Calculated properties

Within PBE+U+D3, a (1 0 0)-oriented surface of lanthanum copper oxyselenide (LaCuOSe) (P4/nmm) (4.0 Å thick layer) is found to have an electron affinity of 2.60 eV.